Calculated properties

Ba₂IrNiO₆ [Fm3̄m, #225], +3% (001) biaxial strain / DFT (r2SCAN) / lowest q = 0 optical phonon frequency ν_opt (minus sign if imaginary): 105.5 cm^-1
CsCaLaI6 [P312] / DFT (PBEsol) / enthalpy of formation: -1.8 eV per atom
CdHgVO4 [Cm] / PET-OMat-S (machine-learned potential) / lowest q = 0 optical phonon frequency ν_opt (minus sign if imaginary): 77.92 cm^-1
Ag5Sn2 [P4/mmm] / OFR2 (remark: doubtful: it includes the strain energy of another functional's geometry) / enthalpy of formation: 0.1 eV per atom